Computed values

* tetragonal Zr₄NbZn₃ (space group P4/mmm): r²SCAN √⟨v_F²⟩ 3.60 10⁵ m/s, a-axis plasma frequency 4.24 eV, b-axis plasma frequency 4.24 eV, plasma energy along the c direction 2.27 eV
* PbPt2Te3 (space group P-3m1): rev-vdW-DF2 theoretical density 10.38 g cm⁻³, ΔE vs. competing phases -11 meV atom⁻¹, DOS(EF) 0.52 per eV per atom